Calculated properties

| compound | case | functional | remark | ε(+1/0) − E_VBM (monoclinic ZrO₂) [eV] | (+1/0) charge transition level below the CBM of monoclinic ZrO₂ [eV] | (+1/0) charge transition level above the VBM of amorphous SiO₂ [eV] | separation between the amorphous SiO₂ conduction-band edge and the +1/0 trap level, E_C − E_t [eV] |
|---|---|---|---|---|---|---|---|
| O vacancy near the interface of the (001) face of monoclinic ZrO₂ on amorphous SiO₂ | d = 6.2 Å from interface 2 into a-SiO₂, local coordination 2 × Si | HSE | one site in one model; a metastable level; includes a wider rearrangement of the stack; this method missed its lab check | 2.26 | 2.95 | 2.87 | 4.61 |